compound; case; functional; net Bader charge on the adsorbate [e]; work function change on adsorption [eV]
HCHO adsorbed on bare W(110); coverage 0.88 per nm², intact; r2SCAN+rVV10; -1.09; -0.28